r²SCAN+rVV10 gives W11MoO36 in No. 1 a density of 7.32 g cm⁻³, an energy above the convex hull of competing phases of 0 meV atom⁻¹ and a cohesive energy per atom of 6.50 eV per atom. r2SCAN meta-GGA gives a (0001) slab of GeSb3Se6 in No. 146 (remark: on the GeSb side of (0001), N next to Ge, H to Se) a NH3 dissociation barrier relative to the adsorbed molecule at the r2SCAN level of 1.16 eV, a r2SCAN activation energy for NH3 dissociation from the gas phase of 0.84 eV, a r2SCAN energy of NH3 fragments coadsorbed on neighboring sites of 0.71 eV and an E_TS for NH3 dissociation in r2SCAN of 0.838 eV.